Simulation summary

- 2×1-reconstructed Ge(001), otherwise H-terminated, reaction AsH2* + H* → AsH* + H2(g) (elimination from an adsorbed fragment; the group's H leaves with the other site's H) at the two atoms of one dimer (Ge-AsH2 and Ge-H), in-plane supercell area 2.56 nm²: RPBE//r2SCAN+rVV10 (remark: not checked against measurements; the path's product lies well above the lowest) reverse activation barrier measured from the adsorbed final state 0.06 eV
- hydrogen-covered AlN(0001), reaction InCH3(g) + H* → InH(CH3)* (insertion in a surface bond) at a surface Al atom, θ(H) = 3/4, in-plane cell area 1.00 nm²: rev-vdW-DF2//r2SCAN+rVV10 (remark: not checked against measurements; a lower path may exist; other bonds change too) ΔE‡_rev 1.57 eV
- hydroxylated bixbyite In2O3(111), with 3.4 bridging OH per nm², reaction O-H* + O-Sn(NMe2)3* → (O)2Sn(NMe2)2* + HNMe2 (later ligand exchange; following O-H* + Sn(NMe2)4 → O-Sn(NMe2)3* + HNMe2; the grafted Sn is bonded to one O of the surface), 1.78 nm² cell: rev-vdW-DF2//r2SCAN+rVV10 (remark: r2SCAN+rVV10 missed its lab check on barriers; a higher saddle may lie on the way; the saddle covers only a later part of the step; the saddle covers only part of the step) reverse activation barrier measured from the adsorbed final state -0.01 eV
- fluorinated β-Ga2O3(010), with 2.9 terminal F and 8.7 bridging F per nm², etch step *GaF3 + HCl(g) → *GaF3-Cl + H (on 1 O), where Cl is shared with Ga (HCl splitting its H-Cl bond), 1.37 nm² cell: RPBE//r2SCAN+rVV10 (remark: not checked against measurements; other bonds change too; the product isn't quite the equation's; the surface is metastable, as it has a lower form) backward activation energy Ea,b 1.64 eV
- hydroxylated α-cristobalite SiO2(101) with 4.9 single silanols per nm², etch step (*O)3Si(OH) + HF(g) + NH3(g) → (*O)2SiF(OH) + *OH + NH3(g) (HF breaking the Si-O back bond, with NH3 as the proton's relay), 1.63 nm² slab cell: ωB97M-V//r2SCAN+rVV10 (remark: r2SCAN+rVV10 missed its lab check on barriers; a barrierless path may exist; a higher saddle may lie on the way; the product is barely a minimum; the saddle covers only a later part of the step; the saddle covers only part of the step) reverse reaction barrier with the products still adsorbed 0.01 eV
- (110)-oriented silicon in which every top surface atom carries one H atom, etch step (*Si)SiCl3 → *SiCl + SiCl2(g) (SiCl2 leaving; once the site has reacted with 2 HCl), A_cell = 1.25 nm²: RPBE//r2SCAN+rVV10 (remark: r2SCAN+rVV10 missed its lab check on barriers; a higher saddle may lie on the way; a lower path may exist; may include the relief of strain in an etched pit; other bonds change too) E(TS) − E(adsorbed products) 2.28 eV
- clean InAs(111)B-2×2, reaction SiH4(g) → SiH3* + H* (dissociative adsorption) at two atoms of one trimer (bare As and bare As), 1.92 nm² cell: ωB97M-V//r2SCAN+rVV10 (remark: r2SCAN+rVV10 missed its lab check on barriers; other bonds change too) ΔE‡_rev 1.08 eV
- an O vacancy near the interface of Al2O3 on In-terminated InAs(001), 0.4 Å into the amorphous Al2O3 from interface 1, the upper cation-terminated (001) face of InAs against Al2O3, total charge 0, reaction: the O vacancy + H2 → 2 H on its cations: r2SCAN+rVV10 (remark: one path at one site in one model; the H2 is bound to the site; an end point may not be fully relaxed; may include a change elsewhere in the stack; not checked against measurements) energy of the transition state relative to the final state 0.90 eV